DFT results

| crystal | system | method | remark | ground-state q_Bader(Cu) [e] | Q_Bader of Cu (final state, incl. core-hole charge) [e] | range of initial-state Cu 2p3/2 core-level shifts among like atoms (max − min) [eV] |
|---|---|---|---|---|---|---|
| adsorbate-free Cu (111) facet | surface Cu atom (bonded to 9 Cu, and to Al of the adsorbate; level with the adsorbate-free surface's top heavy atom; one of 2 alike) beside the adsorbed product of the step AlHMe2 → AlMe2* + H*, at a coverage of 1.14/nm² | r²SCAN on r²SCAN+rVV10 geometries | the product may have lower forms | -0.06 | 0.45 | 0.34 |